First-principles data

When In2Ta3TiC2 in P3m1, #156 is calculated with r2SCAN, the L* (CIELAB colour) is 73, the CIE a* is 2, the colour coordinate b* is -3 and the colour coordinate C* (CIELAB) is 3.